Calculated properties

| Crystal | System | Functional | Remark | Excess stress per face along the cell's 7.86 Å edge (positive if tensile) [N/m] | Excess stress per face perpendicular to the cell's 7.86 Å edge (positive if tensile) [N/m] | Magnitude of the shear excess stress per face along the cell's 7.86 Å edge [N/m] |
|---|---|---|---|---|---|---|
| free-standing (0001) film of 4 cation layers cut from hexagonal (P-3m1) La2O3 | indexed on a 3.9 × 3.9 × 6.1 Å cell, 2×2 cell, with 3 HCl taken up on each face per 53 Å² cell | r²SCAN+rVV10 | not checked against measurements; the film left that phase as it relaxed, and what it became depends on the search; the phase may yet survive in DFT | -2.00 | -1.71 | 0.53 |